{"formula": "YSc2AlN4", "sg": "Cm", "case": "-1.5% biaxial strain in the (100) plane", "xc": "DFT-PBEsol", "remark": "doubtful: the gap is so narrow that the bands may be inverted", "hole eff. mass (directional harmonic avg.) [m_e]": 0.488}
{"formula": "gallium aluminum phosphide Ga5AlP6", "sg": "Cm, no. 8", "case": "shear strain of +0.75% between the [001] and [010] directions", "xc": "DFT-PBEsol", "hole eff. mass (directional harmonic avg.) [m_e]": 0.220, "strain energy Es [meV/atom]": 0.231, "shear component of the stress tensor [GPa]": 0.435}
{"formula": "ordered Ge1.5Si1.5N4", "sg": "Pm, no. 6", "case": "uniaxial ε_[010] = -2.25%, ε⊥ = 0", "xc": "DFT-PBEsol", "remark": "doubtful", "hole eff. mass (directional harmonic avg.) [m_e]": 4.211}
{"formula": "θ-Al2O3", "sg": "C2/m", "xc": "revPBE+D3(BJ)", "hole eff. mass (directional harmonic avg.) [m_e]": 3.773}